Calculated properties

At the r2SCAN+rVV10 level, an N atom (in C2H6N; bonded to 2 C, and to Ge of the surface) of the adsorbed product of the step Ti(NMe2)4 → Ti(NMe2)3* + NMe2* on pristine p(2×2)-reconstructed Ge(100) with buckled dimers (areal coverage of 0.78 per square nanometer) (remark: the product may have lower forms) shows a N-C bond distance of 1.45 Å, an adsorbate–surface N–Ge bond length of 1.88 Å and a vertical distance above the highest heavy atom of the adsorbate-free surface of 1.3 Å.